formula  space group  theory  G [GPa]  Young's modulus of elasticity [GPa]
Sc3CuSi2  No. 62  r2SCAN  62  152